DFT results

Q: What does BLYP give for GaSb (applied [110]–[001] shear of +4.5%)?
A: The ΔE vs. the undeformed cell is 6.355 meV per atom and the shear stress σs is 1.396 GPa.

Task: estimate the MACE-MPA-0 (machine-learned potential) result for MgCd2Hg2Se5 (I-4m2) (-3.6% uniaxial strain along [110], other dimensions held).
Answer: ΔE vs. the undeformed cell 6.051 meV per atom and uniaxial stress (tension positive) -1.809 GPa

Task: estimate the PBEsol+D3(BJ) result for GeSiC2 (P-4m2) (+1.2% biaxial strain in the (001) plane).
Answer: ΔE vs. the undeformed cell 3.791 meV per atom and ⟨σ∥⟩ (tension positive) 4.602 GPa

Task: estimate the vdW-DF-cx result for cubic Na₃Sb (-1% [001] uniaxial strain).
Answer: ΔE vs. the undeformed cell 0.105 meV per atom and uniaxial stress (tension positive) -0.110 GPa